Simulation summary

Within r²SCAN, WRuB (C2/m, no. 12) is found to have a plasma frequency of 4.84 eV, a rms Fermi velocity of 4.66 ×10⁵ m/s, a resistivity times mean free path of 10.3 ×10⁻¹⁶ Ω m², a lowest plasma frequency of 4.39 eV, a highest plasma frequency of 5.17 eV and a resistivity times mean free path along best axis of 8.51 ×10⁻¹⁶ Ω m².
Within r²SCAN, LaY2In (P4/mmm, no. 123) is found to have a plasma frequency of 3.45 eV, a rms Fermi velocity of 4.78 ×10⁵ m/s, a resistivity times mean free path of 20.3 ×10⁻¹⁶ Ω m², a lowest plasma frequency of 2.02 eV, a highest plasma frequency of 3.98 eV and a resistivity times mean free path along best axis of 15.5 ×10⁻¹⁶ Ω m².
Rb3IrF6 (C2/m, no. 12) was studied in r²SCAN, where its electron mass (at 21° from the normal to the ab plane) equals 3.9 m_e, its electron mass (along b) equals 4.6 m_e and its electron mass (along [10−1]) equals 5.0 m_e.
GdTeI (Pmmn, no. 59) was studied in r2SCAN+rVV10, where its band centre from the valence band top (filled shells, Te 5p) equals -1.56 eV, its electrons per atom (filled shells, I 5p) equals 5.3 and its band centre from the valence band top (filled shells, I 5p) equals -2.04 eV.
TiRuRhIr (Pmmm, no. 47) was studied in r²SCAN, where its elastic constant (C11) equals 415 GPa, its elastic constant (C12) equals 218 GPa, its elastic constant (C13) equals 212 GPa, its elastic constant (C22) equals 390 GPa, its elastic constant (C23) equals 232 GPa and its elastic constant (C33) equals 389 GPa.
Within r²SCAN, BaCm2O4 (Pnma) is found to have a field gradient Vzz (Ba) of -6.55 ×10²¹ V/m², a field gradient's asymmetry (Ba) of 0.39, a quadrupole coupling size (Ba) of 37.4 MHz and a highest NQR line (Ba) of 19.2 MHz.
Within r²SCAN, Ni6GaSi (P4/mmm) is found to have a bulk modulus of 220 GPa.
CuCrTaS4 (Imma, no. 74) was studied in r²SCAN, where its log moment slope with log volume equals 0.57 and its hydrostatic bulk modulus equals 102 GPa.